Computed values

formula; space group; system; method; remark; result
ordered In0.6Al0.4As; #160; +4.5% [0001] uniaxial strain; vdW-DF3-opt1; -; "ΔE vs. the undeformed cell 15.79 meV/atom; uniaxial normal stress (compression negative) 4.309 GPa"
Mg2STe; R3m; -; MACE-MPA-0 (machine-learned potential); without LO-TO splitting; top zone-centre optical mode 350 cm⁻¹